Calculated properties

the gas-phase dissociative electron attachment e⁻ + CoCl2(py) → CoCl2⁻ + pyridine, py: pyridine
functional: r2SCAN-D4//ωB97X-D3(BJ)
remark: not checked against measurements
thermodynamic threshold energy at 0 K: -1.19 eV

the gas-phase dissociative ionization e⁻ + Co(SiH3)(CO)3 → Co(CO)3 + SiH3⁺ + 2 e⁻
functional: PBE0-D3(BJ)//ωB97X-D3(BJ)
remark: not checked against measurements; the double hybrid and the other functionals disagree
thermodynamic threshold energy at 0 K: 10.18 eV

gas-phase EI fragmentation TiH2Cl2 + e⁻ → [TiHCl2]⁺ + H + 2e⁻
functional: ωB97M-V//ωB97X-D3(BJ)
remark: not checked against measurements; a ground state's spin is unsure
thermodynamic threshold energy at 0 K: 10.95 eV

the gas-phase dissociative electron attachment e⁻ + GeCl(OH)2 → GeCl(OH) + OH⁻
functional: B2GP-PLYP-D3(BJ)//ωB97X-D3(BJ)
remark: not checked against measurements
thermodynamic threshold energy at 0 K: 0.35 eV

gas-phase dissociative ionization e⁻ + GaF3(py) → GaF2(py)⁺ + F + 2 e⁻, py: pyridine
functional: B2GP-PLYP-D3(BJ)//ωB97X-D3(BJ)
remark: not checked against measurements
thermodynamic threshold energy at 0 K: 12.03 eV

dissociative ionization of gaseous InF2Br into InF2 + Br⁺ + 2 e⁻ by electron impact
functional: ωB97M-V//ωB97X-D3(BJ)
remark: not checked against measurements
thermodynamic threshold energy at 0 K: 14.78 eV

gas-phase EI fragmentation TiClBr3 + e⁻ → [TiClBr2]⁺ + Br + 2e⁻
functional: B2GP-PLYP-D3(BJ)//ωB97X-D3(BJ)
remark: not checked against measurements
thermodynamic threshold energy at 0 K: 11.95 eV

the gas-phase dissociative electron attachment e⁻ + ScMe2(OH) → ScMe2⁻ + OH
functional: CCSD(T)//ωB97X-D3(BJ)
remark: not checked against measurements; spin-contaminated
thermodynamic threshold energy at 0 K: 4.78 eV

gas-phase dissociative electron attachment e⁻ + CH2=CMeCOOMe → CH3C(CH2)C(O)OCH2 + H⁻, parent molecule: methyl methacrylate
functional: CCSD(T)//ωB97X-D3(BJ)
remark: not checked against measurements; a structure keeps a stray imaginary mode
thermodynamic threshold energy at 0 K: 3.49 eV

the gas-phase dissociative ionization e⁻ + ZnMe(SiH3) → Zn(SiH3)⁺ + CH3 + 2 e⁻
functional: CCSD(T)//ωB97X-D3(BJ)
remark: not checked against measurements
thermodynamic threshold energy at 0 K: 9.94 eV

the gas-phase dissociative ionization e⁻ + InHMe → InH + CH3⁺ + 2 e⁻
functional: PBE0-D3(BJ)//ωB97X-D3(BJ)
remark: not checked against measurements
thermodynamic threshold energy at 0 K: 11.14 eV

gas-phase negative ion formation via e⁻ + IrCl3 → IrCl2 + Cl⁻
functional: B2GP-PLYP-D3(BJ)//ωB97X-D3(BJ)
remark: not checked against measurements
thermodynamic threshold energy at 0 K: -1.02 eV

gas-phase dissociative electron attachment e⁻ + AlMe3(CO) → AlMe3⁻ + CO
functional: r2SCAN-D4//ωB97X-D3(BJ)
remark: not checked against measurements
thermodynamic threshold energy at 0 K: 0.32 eV

gas-phase negative ion formation via e⁻ + TiCl3(OCH2CF3) → TiCl2(OCH2CF3) + Cl⁻
functional: ωB97M-V//ωB97X-D3(BJ)
remark: not checked against measurements
thermodynamic threshold energy at 0 K: 0.15 eV

electron-impact fragmentation of FeI3 gas into the cation FeI2⁺ and the atomic anion I⁻
functional: r2SCAN-D4//ωB97X-D3(BJ)
remark: not checked against measurements; a ground state's spin is unsure
thermodynamic threshold energy at 0 K: 7.54 eV

the gas-phase ion-pair formation e⁻ + SiFBr3 → SiFBr2⁺ + Br⁻ + e⁻
functional: ωB97M-V//ωB97X-D3(BJ)
remark: not checked against measurements
thermodynamic threshold energy at 0 K: 8.52 eV

dissociative (e,2e) ionization of gas-phase B(SH) to B⁺ and neutral SH
functional: B2GP-PLYP-D3(BJ)//ωB97X-D3(BJ)
remark: not checked against measurements
thermodynamic threshold energy at 0 K: 12.46 eV

the gas-phase dissociative ionization e⁻ + Ga(allyl)3 → Ga(allyl)2 + allyl⁺ + 2 e⁻
functional: r2SCAN-D4//ωB97X-D3(BJ)
remark: not checked against measurements
thermodynamic threshold energy at 0 K: 10.42 eV

the gas-phase dissociative electron attachment e⁻ + ZnMe(dmp) → Zn(dmp) + CH3⁻, dmp: 3-dimethylaminopropyl
functional: r2SCAN-D4//ωB97X-D3(BJ)
remark: not checked against measurements
thermodynamic threshold energy at 0 K: 3.08 eV

dissociative electron attachment to gas-phase SF2Cl yielding SF2⁻ + Cl
functional: PBE0-D3(BJ)//ωB97X-D3(BJ)
remark: not checked against measurements
thermodynamic threshold energy at 0 K: -0.23 eV

Bi(SH)⁻ formation through loss of neutral SH in DEA to gaseous Bi(SH)2
functional: B2GP-PLYP-D3(BJ)//ωB97X-D3(BJ)
remark: not checked against measurements
thermodynamic threshold energy at 0 K: 0.59 eV

gas-phase ion-pair formation e⁻ + AsH2(tBu) → AsH2⁻ + tBu⁺ + e⁻
functional: r2SCAN-D4//ωB97X-D3(BJ)
remark: not checked against measurements
thermodynamic threshold energy at 0 K: 7.73 eV

InF2⁻ formation through loss of neutral NH2 in DEA to gaseous InF2(NH2)
functional: CCSD(T)//ωB97X-D3(BJ)
remark: not checked against measurements
thermodynamic threshold energy at 0 K: -0.26 eV

gas-phase negative ion formation via e⁻ + MoSF → MoS + F⁻
functional: PBE0-D3(BJ)//ωB97X-D3(BJ)
remark: not checked against measurements
thermodynamic threshold energy at 0 K: 2.26 eV